{"compound": "gaseous 4-NCC6H4NH2⁺", "system": "doublet, cation of: 4-aminobenzonitrile", "method": "ωB97X-D3(BJ)", "zero-point energy correction [eV]": 3.188}
{"compound": "gaseous Mg(OEt)⁺", "system": "singlet, cation of: ethoxomagnesium", "method": "ωB97X-D3(BJ)", "zero-point energy correction [eV]": 1.905}
{"compound": "gaseous TiH4", "system": "name: titanium tetrahydride", "method": "ωB97X-D3(BJ)", "zero-point energy correction [eV]": 0.613, "lowest vibrational frequency in the harmonic approximation [1/cm]": 513, "highest normal-mode frequency (harmonic) [1/cm]": 1854}
{"compound": "gaseous TeBr(NH2)⁺", "system": "doublet, cation of: amidobromotellurium", "method": "ωB97X-D3(BJ)", "zero-point energy correction [eV]": 0.695, "lowest vibrational frequency in the harmonic approximation [1/cm]": 151, "highest normal-mode frequency (harmonic) [1/cm]": 3681}
{"compound": "gaseous P(OMe)⁻", "system": "doublet, anion of: methoxophosphorus", "method": "ωB97X-D3(BJ)", "zero-point energy correction [eV]": 1.121, "lowest vibrational frequency in the harmonic approximation [1/cm]": 122, "highest normal-mode frequency (harmonic) [1/cm]": 3036}
{"compound": "gaseous Se(SiMe3)2", "system": "name: bis(trimethylsilyl)selenium", "method": "ωB97X-D3(BJ)", "zero-point energy correction [eV]": 6.154}
{"compound": "gaseous InMe2(NMe2)", "system": "name: (dimethylamido)dimethylindium", "method": "ωB97X-D3(BJ)", "zero-point energy correction [eV]": 4.164}
{"compound": "gaseous SiH3(NHMe)", "system": "name: (methylamino)silane", "method": "ωB97X-D3(BJ)", "zero-point energy correction [eV]": 2.168}
{"compound": "gaseous CoF(CO)3⁻", "system": "doublet, anion of: tricarbonylfluorocobalt", "method": "ωB97X-D3(BJ)", "zero-point energy correction [eV]": 0.664, "lowest vibrational frequency in the harmonic approximation [1/cm]": 52, "highest normal-mode frequency (harmonic) [1/cm]": 2095}
{"compound": "gaseous MoCl5(SMe2)⁻", "system": "triplet, anion of: pentachloro(dimethyl sulfide)molybdenum", "method": "ωB97X-D3(BJ)", "zero-point energy correction [eV]": 2.308}
{"compound": "gaseous BMeF2⁺", "system": "doublet, cation of: difluoro(methyl)borane", "method": "ωB97X-D3(BJ)", "remark": "a structure keeps a stray imaginary mode", "zero-point energy correction [eV]": 1.158, "highest normal-mode frequency (harmonic) [1/cm]": 3244}
{"compound": "gaseous ZrCl4(PMe3)⁺", "system": "doublet, cation of: tetrachloro(trimethylphosphine)zirconium", "method": "ωB97X-D3(BJ)", "zero-point energy correction [eV]": 3.254}
{"compound": "gaseous IrCp(CO)(NH3)", "system": "name: ammine(carbonyl)(cyclopentadienyl)iridium", "method": "ωB97X-D3(BJ)", "zero-point energy correction [eV]": 3.606}
{"compound": "gaseous MnMe(CO)2⁻", "system": "quartet, anion of: dicarbonyl(methyl)manganese", "method": "ωB97X-D3(BJ)", "zero-point energy correction [eV]": 1.305}
{"compound": "gaseous SrF⁺", "system": "singlet, cation of: strontium monofluoride", "method": "ωB97X-D3(BJ)", "zero-point energy correction [eV]": 0.036, "harmonic vibrational wavenumber [1/cm]": 576}
{"compound": "gaseous BH2(NH2)", "system": "name: aminoborane", "method": "ωB97X-D3(BJ)", "zero-point energy correction [eV]": 1.312, "lowest vibrational frequency in the harmonic approximation [1/cm]": 622, "highest normal-mode frequency (harmonic) [1/cm]": 3716}
{"compound": "gaseous HfI2", "system": "name: hafnium diiodide", "method": "ωB97X-D3(BJ)", "zero-point energy correction [eV]": 0.028}
{"compound": "gaseous GaH2Et", "system": "name: ethyldihydridogallium", "method": "ωB97X-D3(BJ)", "zero-point energy correction [eV]": 2.121}
{"compound": "gaseous Pd(acac)⁺", "system": "singlet, cation of: (acetylacetonato)palladium", "method": "ωB97X-D3(BJ)", "zero-point energy correction [eV]": 3.093}
{"compound": "gaseous NbBr5⁺", "system": "doublet, rearranged, cation of: niobium pentabromide", "method": "ωB97X-D3(BJ)", "zero-point energy correction [eV]": 0.134, "lowest vibrational frequency in the harmonic approximation [1/cm]": 2, "highest normal-mode frequency (harmonic) [1/cm]": 384}
{"compound": "gaseous GeMe3Et⁺", "system": "doublet, cation of: ethyltrimethylgermane", "method": "ωB97X-D3(BJ)", "zero-point energy correction [eV]": 4.721}
{"compound": "gaseous NiPr", "system": "name: isopropylnitrene", "method": "ωB97X-D3(BJ)", "zero-point energy correction [eV]": 2.593}
{"compound": "gaseous Rh(C4H6)", "system": "name: (butadiene)rhodium", "method": "ωB97X-D3(BJ)", "zero-point energy correction [eV]": 2.373}
{"compound": "gaseous Ta(NMe2)⁻", "system": "quartet, anion of: (dimethylamido)tantalum", "method": "ωB97X-D3(BJ)", "zero-point energy correction [eV]": 2.189}
{"compound": "gaseous GaH2Br⁺", "system": "doublet, cation of: bromodihydridogallium", "method": "ωB97X-D3(BJ)", "zero-point energy correction [eV]": 0.377}
{"compound": "gaseous PH2(CF3)⁺", "system": "doublet, cation of: (trifluoromethyl)phosphine", "method": "ωB97X-D3(BJ)", "zero-point energy correction [eV]": 0.858, "lowest vibrational frequency in the harmonic approximation [1/cm]": 109, "highest normal-mode frequency (harmonic) [1/cm]": 2547}
{"compound": "gaseous AuCl3⁺", "system": "doublet, rearranged, cation of: gold trichloride", "method": "ωB97X-D3(BJ)", "zero-point energy correction [eV]": 0.090}
{"compound": "gaseous BCl2I⁺", "system": "doublet, cation of: dichloroiodoborane", "method": "ωB97X-D3(BJ)", "zero-point energy correction [eV]": 0.178}
{"compound": "gaseous TaMe2⁺", "system": "triplet, cation of: dimethyltantalum", "method": "ωB97X-D3(BJ)", "zero-point energy correction [eV]": 1.858}
{"compound": "gaseous CF3CH2OH⁻", "system": "doublet, in loosely held pieces, anion of: 2,2,2-trifluoroethanol", "method": "ωB97X-D3(BJ)", "remark": "the ion is at best metastable", "zero-point energy correction [eV]": 1.369}
{"compound": "gaseous AlFCl", "system": "name: chlorofluoroaluminium", "method": "ωB97X-D3(BJ)", "zero-point energy correction [eV]": 0.096}
{"compound": "gaseous NiClBr⁻", "system": "doublet, anion of: bromochloronickel", "method": "ωB97X-D3(BJ)", "zero-point energy correction [eV]": 0.045}